Q: What does GGA-PBEsol give for Y4SnTe4 [C2/m]?
A: The volume is 31.3 Å³ per atom.

Q: What does GGA-PBEsol give for the (010) surface of GaAl4PAs4 [Imm2] (slab thickness = 10.0 Å)?
A: The electron affinity is 4.54 eV.